First-principles data

formula & system & theory & remark & defect level (+1/0) above E_V of a-La2O3 [eV] & defect level (0/-1) above E_V of a-La2O3 [eV] \\
\hline
defect complex of an oxygen vacancy and an added nitrogen atom near the a-La2O3/a-SiO2 heterointerface & in the amorphous La2O3, 0.5 Å away from interface 1 & hybrid DFT (HSE06) & one site in one model; a metastable level; this method missed its lab check & 2.35 & 1.65 \\